First-principles data

Calculations on a defect pair of a substitutional La impurity at the Hf site and a substitutional Zr impurity at the Hf site in monoclinic hafnium(IV) oxide in P21/c, no. 14 (charge +1, spin 1, about C1 symmetry, nucleus: O with 1 Zr at 2.09 Å, 2 Hf at 2.11 to 2.25 Å and 1 O at 2.29 Å, 2.29 Å from the atom with the most spin) with HSE06 yield a site-projected net spin of p character (PAW sphere) of 0.373 electrons. With HSE06, we obtain for N on O's site next to interstitial Cu in alpha-Al2O3 in R-3c (charge +3, spin 3/2, about C1 symmetry, nucleus: O with 4 Al at 1.85 to 1.98 Å, 2.58 Å from the atom with the most spin) a site-projected net spin of p character (PAW sphere) of 0.051 electrons.